Calculated properties

Q: What does GGA-PBE give for a two-dimensional crystal of SnSTe (same cell size and shape as MoSTe) (remark: doubtful)?
A: The work function is 5.50 eV.

Task: estimate the GGA-PBEsol result for a sheet of VMoS4 (on the lattice of WMoS4).
Answer: work function 5.94 eV

Task: estimate the GGA-PBEsol result for a two-dimensional crystal of GeSe2.
Answer: work function 5.52 eV

Task: estimate the r²SCAN result for a two-dimensional crystal of MoHfTe4 (biaxially strained in plane by -0.8%).
Answer: work function 5.35 eV

Q: What does GGA-PBE give for a sheet of VWS2Se2 (on the lattice of NbWS2Se2)?
A: The work function is 5.57 eV.

Task: estimate the GGA-PBEsol result for a two-dimensional crystal of WNbS2Se2 (uniaxially strained by +0.5% along a shortest lattice vector) (remark: doubtful).
Answer: work function 5.45 eV

Task: estimate the RPBE result for a two-dimensional crystal of SnHfS2Se2 (uniaxial strain of +2% in the sheet plane, transverse to the shortest primitive vector, no Poisson relaxation) (remark: doubtful).
Answer: work function 6.00 eV

Q: What does PBE+SOC give for a two-dimensional crystal of NbSSe (remark: doubtful)?
A: The work function is 5.82 eV.

Q: What does GGA-PBE give for a two-dimensional crystal of SnZrSe4?
A: The work function is 5.82 eV.

Q: What does GGA-PBEsol give for a two-dimensional crystal of InSbTe3?
A: The work function is 5.09 eV.

Task: estimate the GGA-PBE result for a two-dimensional crystal of MoVSe4.
Answer: work function 5.43 eV

Q: What does LDA+SOC give for a two-dimensional crystal of SnTiSe4 (biaxially strained in plane by -1%)?
A: The work function is 5.87 eV.